DFT results

| crystal | symmetry | system | method | result |
|---|---|---|---|---|
| TaGe | F-43m | - | HSE12s | density of states within about 0.4 eV of the Fermi level 0.550 states/eV per atom |
| K2NaNbSe4 | - | (100) film, ~12 Å thick, indexed on the ordered crystal's axes, outermost Se replaced by Te | TM | ionization energy 5.65 eV |